Calculated properties

1. triclinic C₁₆H₁₁N₃ [P1̄]: r²SCAN+rVV10 elastic tensor component C45 1.4 GPa, elastic tensor component C46 -0.1 GPa, elastic tensor component C56 1.3 GPa
2. tetragonal Ca₂Au₄Al₃Ge [P4̄m2]: r2SCAN formation energy -0.6 eV atom⁻¹
3. cubic SrTl₃ [Pm3̄m]: r2SCAN bulk modulus B_0 33 GPa
4. rhombohedral Ca₂Ni₃Ir [R3̄m]: r2SCAN mean Bader charge on calcium atoms 1.29 e, mean Bader charge on nickel atoms -0.43 e, mean Bader charge on iridium atoms -1.29 e
5. tetragonal La₄AgAl₃ [P4/mmm]: r2SCAN formation energy -0.4 eV atom⁻¹
6. MnSiON [Pca21]: HSE06 calculated energy band gap 0.2 eV
7. cubic Pd₆Zn₂B [Fm3̄m]: r2SCAN Pd-4d N(E_F) per eV per Pd atom 0.18, Zn-3d N(E_F) per eV per Zn atom 0.011, B-2p N(E_F) per eV per B atom 0.17
8. Sr3MgRe2N6 [P-3m1]: r2SCAN valence-band hole effective mass within the ab plane 0.95 m₀, hole mass parallel to the c-axis 11 m₀
9. tetragonal LaMgAgSi₂ [I4̄m2]: r2SCAN bulk modulus B_0 81 GPa
10. rhombohedral ordered Mg₀.₈Zn₀.₂Se [R3m]: r²SCAN+rVV10 valence-band hole effective mass within the ab plane 0.89 m₀
11. orthorhombic Mo₂Rh₅Ir [Amm2]: r2SCAN mean imaginary dielectric constant ε₂ due to interband transitions at wavelengths of 800 to 2500 nm 53
12. cubic Yb₂MgSe₄ [Fd3̄m]: r²SCAN+rVV10 Yb 5d orbital occupancy per atom 1.9, Yb 4f orbital occupancy per atom 13.3, occupied Yb 4f band centre relative to E_F -1.42 eV, Se 4p orbital occupancy per atom 4.8, occupied Se 4p band centre relative to E_F -1.72 eV